| Formula | Case | Theory | Vacuum work function [eV] | experiment |
|---|---|---|---|---|
| WC-type TaN(11-20) surface | 4.4 Å film | WC | 4.21 | TaN (phase not stated): work function = 4.3 eV (film, approximate, gate metal) |